PBEsol gives a fergusonite NbYO₄(010) slab (10.9 Å film) a surface energy of 1.30 J/m². MACE-MPA-0 (machine-learned potential) gives a neutral missing Ga atom (v_Ga) in ordered Mg₀.₅Cd₀.₅Ga₂O₄ in F-43m (28-atom cell, from the pure elements) a defect formation energy of 8.78 eV. PBE predicts that neutral antisite Si on the Ni sublattice (Si_Ni) in NiCoHfSi₂ in I-4m2 (25-atom cell) has a density of states within about 0.4 eV of the Fermi level of 0.564 states/eV per atom, a spin polarisation near the Fermi level of -5.41 %, a net spin moment of the cell of 2.172 μB and a largest spin moment on one atom of 0.564 μB. PBEsol predicts that Sn at the Al position (Sn_Al) in wurtzite AlP in P6₃mc (1 in 18) (remark: doubtful) has a substitution energy of 1.88 eV. PBE predicts that a GeSe₂(100) slab in Fdd2 (9.8 Å film) has an electron affinity of 4.28 eV. PBE predicts that a TiCuO₂(11-20) slab in R-3m (4.4 Å film) has a surface energy of 0.97 J/m². PBEsol predicts that PrHg2Cd in Fm-3m (remark: not the ground state) has a lattice constant a of 7.202 Å. PBEsol predicts that Br at the Te position (Br_Te) in FeZr₆Te₂ in P31m (1 in 6) has a substitution energy of 1.22 eV.